Calculations on Hf2NiCu3In2 (P3m1) with r2SCAN (remark: metallic, and in good metals electrons carry most of the heat) yield a B/G of 2.21, a longitudinal sound velocity of 4.56 km/s, a transverse wave speed cT of 2.42 km/s, a Debye-averaged speed of sound of 2.70 km/s, a Debye temp. of 318 K and a minimum lattice thermal conductivity κ_min of 0.82 W/(m·K).
Calculations on CuGa (C2/m) with r2SCAN yield an ωp of 7.63 eV, a Fermi-surface rms average of vF of 12.5 ×10⁵ m/s, a ρλ of 10.9 ×10⁻¹⁶ Ω m², a smallest intraband plasma frequency of 7.27 eV, a maximum plasma frequency of 7.98 eV and a resistivity scaling figure of merit ρλ for the best axis of 10.2 ×10⁻¹⁶ Ω m².